Calculated properties

We ran DFT-r2SCAN on the point defect H$_\text{i}$ in β-Si$_{3}$N$_{4}$ (charge +1, C3 symmetry, local vibrational mode: the 3rd highest of 3, mostly of atoms other than the defect's H, 2-fold degenerate, in a phonon gap) (remark: its lab check passed, but had no case like this; may lie within the host's longitudinal optical band) and found that its harmonic wavenumber is 765 cm-1.
We ran r2SCAN ΔSCF on r2SCAN+rVV10 geometries on a C atom (in C2H2; bonded to H and C, and to Si of the surface) of reacted C2H2 (inserted into a surface Si-O bond) on a-SiO$_{2}$ (4.1 OH/nm²) (θ = 0.69 nm⁻²) (remark: not checked against measurements; one small patch, and a learned potential made the glass; the surface is metastable, as it has a lower form; other products may be lower) and found that its core-level C 1s binding-energy shift (relative to C bonded to H and C in gaseous C2H2) is -1.44 eV, its initial-state part of the C 1s shift (relative to C bonded to H and C in gaseous C2H2) is 0.32 eV and its final-state (screening) part of the C 1s shift (relative to C bonded to H and C in gaseous C2H2) is -1.76 eV.